Compound; System; Method; Remark; Result
fluorite cerium dioxide; Be replacing Ce, at the chemical-potential limit giving the lowest formation energy, Δμ(Be) = -4.85 eV, Δμ(Ce) = -8.97 eV (elemental references); r2SCAN with HSE06 band edges; not checked against measurements; "formation energy with Fermi level at valence band top (charge +4) 0.01 eV; formation energy with Fermi level at valence band top (charge +3) 0.83 eV; formation energy with Fermi level at valence band top (charge +2) 1.75 eV; formation energy with Fermi level at valence band top (charge +1) 3.73 eV; formation energy with Fermi level at valence band top (charge 0) 5.16 eV; formation energy with Fermi level at valence band top (charge -1) 7.25 eV"
clean monoclinic ZrO2(-111) surface; "N atom (bonded to 2 C and Ti; one of 2 alike) of intact adsorbed Ti(NMe2)4, adsorbed at an areal density of 0.75/nm²"; r2SCAN ΔSCF on r2SCAN+rVV10 geometries; its lab check passed, but had no case like this; core-level N 1s binding energy (from the vacuum level of the adsorbate-free surface, calibrated to one measured line) 402.45 eV
4H-silicon carbide; defect pair of O at an interstitial site and a C self-interstitial, total spin moment of 0 μB in the +2 charge state and 1 μB in the +1 charge state; HSE06 + one-dimensional multiphonon theory; "other routes probably dominate; such values missed their lab check badly, and real capture can be far faster"; "direct multiphonon capture cross-section at 300 K (electron capture at charge +2) 2e-22 cm²; direct multiphonon capture cross-section at 150 K (electron capture at charge +2) 2.3e-22 cm²; direct multiphonon capture cross-section at 450 K (electron capture at charge +2) 3.6e-22 cm²; direct multiphonon capture coefficient at 300 K (electron capture at charge +2) 3.9e-15 cm³/s; activation energy of the capture cross-section near 300 K (electron capture at charge +2) 0.02 eV"
monoclinic gallium(III) oxide; Mo replacing Ga, charge +1, spin 1, on the Ga site with 6 O at a mean 2.00 Å, about C1 symmetry, nucleus: Mo with 6 O at 1.94 to 2.11 Å, part of the defect and with the most spin; DD-PBE0 on HSE06 geometries; not checked against measurements; quadrupole coupling eQVzz/h of ⁹⁵Mo 6.97 MHz
gaseous In(CH3O)3; -; ωB97X-D3(BJ); -; dipole moment 0.01 D
a free-standing (100) film of 6 cation layers cut from antipolar orthorhombic (Pbca) HfO2; indexed on a 10.0 × 5.2 × 5.0 Å cell, at -3% biaxial strain, bare; r2SCAN+rVV10; "not checked against measurements; it may have no barrier to the lower form; only metastable"; "mean bond length in cation layer 1 (counted from the face with the higher vacuum level) 2.035 Å; mean bond length in cation layer 2 (counted from the face with the higher vacuum level) 2.078 Å; mean bond length in cation layer 3 (counted from the face with the higher vacuum level) 2.121 Å; mean bond length in cation layer 4 (counted from the face with the higher vacuum level) 2.111 Å; mean bond length in cation layer 5 (counted from the face with the higher vacuum level) 2.083 Å; mean bond length in cation layer 6 (counted from the face with the higher vacuum level) 2.050 Å"
cleavage of the Hf–O bond by H3PO4 in water for the Hf(OH)3-OHf(OH)3 cluster model of HfO2; 1 M etchant, no further explicit water, pathway beginning with the metal binding the incoming group; ωB97M-V/C-PCM//B3LYP-D4; "this method missed its lab check; includes the metal's uptake of water; the metal may hold too few waters; forms with a further bridge, which can be much lower, were left out"; "Gibbs energy of the fifth transition state relative to the separated reactants (Hf-O breaks, 25 °C) -23.9 kJ/mol; Gibbs energy of the product complex relative to the separated reactants (25 °C) -21.2 kJ/mol"
a-SiO2 with 4.1 surface OH sites per nm²; "band of the O-H stretch of hydrogen-bonded OH bonded to Si (the higher in wavenumber of 2 such; one mode per cell) at the reacting site after the step O-H* + O-Hf(OH)3* → (O)2Hf(OH)2* + H2O (earlier: HfCl4 binds at O-H and loses Cl as HCl, then H2O replaces the grafted group's Cl with OH, releasing HCl (three times)), cell area 1.5 nm²"; DFT-PBEsol; "not checked against measurements; one small patch, and a learned potential made the glass; the product may have lower forms"; infrared intensity (per cell, field normal to the surface) 9.5 km/mol